Calculations on SrAuAl3 (I4mm) with r²SCAN (remark: doubtful) yield a free-carrier plasma energy in the c direction of 5.352 eV.
With r²SCAN, we obtain for rhombohedral BaSrIrGa (No. 160) (remark: doubtful) a free-carrier plasma energy in the c direction of 1.190 eV and a ρλ along the c-axis of 84.49 10⁻¹⁶ Ω m².
With r²SCAN, we obtain for rhombohedral Y2Ru3Ni (No. 166) (remark: doubtful: two programs disagree under PBEsol) a free-carrier plasma energy in the c direction of 1.289 eV and a ρλ along the c-axis of 124.1 10⁻¹⁶ Ω m².
With LDA, we obtain for rhombohedral Hf2CS (No. 160) (remark: doubtful) a free-carrier plasma energy in the c direction of 1.282 eV and a ρλ along the c-axis of 132.0 10⁻¹⁶ Ω m².
With r²SCAN, we obtain for NbTiC (P4/nmm) (remark: doubtful) a free-carrier plasma energy in the c direction of 1.742 eV and a ρλ along the c-axis of 71.58 10⁻¹⁶ Ω m².
With PBEsol, we obtain for ZnZr (P4/nmm) (remark: doubtful) a free-carrier plasma energy in the c direction of 3.559 eV.
Calculations on tetragonal TiPdCuAu (No. 119) with r²SCAN yield a free-carrier plasma energy in the c direction of 2.470 eV, a direction-averaged ρλ of 14.44 10⁻¹⁶ Ω m², a basal-plane resistivity scaling figure of merit (ρ0λ) of 11.13 10⁻¹⁶ Ω m² and a ρλ along the c-axis of 35.61 10⁻¹⁶ Ω m².
Calculations on MoRhPt (I4mm) with PBEsol (remark: doubtful) yield a free-carrier plasma energy in the c direction of 4.347 eV.
Calculations on tetragonal Ti2ZnSi (No. 123) with PBEsol (remark: doubtful) yield a free-carrier plasma energy in the c direction of 2.918 eV and a ρλ along the c-axis of 28.22 10⁻¹⁶ Ω m².
Calculations on tetragonal AgPtNiZn (No. 119) (on the lattice of MgPtNiZn) with r²SCAN yield a free-carrier plasma energy in the c direction of 6.926 eV, a direction-averaged ρλ of 9.342 10⁻¹⁶ Ω m², a basal-plane resistivity scaling figure of merit (ρ0λ) of 10.11 10⁻¹⁶ Ω m² and a ρλ along the c-axis of 8.110 10⁻¹⁶ Ω m².
With PBEsol, we obtain for Al2PtPd (P4/mmm) (remark: doubtful) a free-carrier plasma energy in the c direction of 7.609 eV.
With PBEsol, we obtain for rhombohedral BaCu2In (No. 166) (remark: doubtful) a free-carrier plasma energy in the c direction of 2.654 eV and a ρλ along the c-axis of 33.86 10⁻¹⁶ Ω m².
Calculations on tetragonal ZrNb (No. 129) with r²SCAN (remark: doubtful) yield a free-carrier plasma energy in the c direction of 4.591 eV.
With PBEsol, we obtain for AuRh (P-6m2) a free-carrier plasma energy in the c direction of 5.961 eV, a direction-averaged ρλ of 6.163 10⁻¹⁶ Ω m², a basal-plane resistivity scaling figure of merit (ρ0λ) of 6.555 10⁻¹⁶ Ω m² and a ρλ along the c-axis of 5.504 10⁻¹⁶ Ω m².
Calculations on rhombohedral Nb2B (No. 160) with r²SCAN (remark: doubtful) yield a free-carrier plasma energy in the c direction of 1.758 eV and a ρλ along the c-axis of 40.77 10⁻¹⁶ Ω m².
Calculations on tetragonal V3Rh2Pt (No. 123) with r²SCAN (remark: doubtful) yield a free-carrier plasma energy in the c direction of 5.692 eV.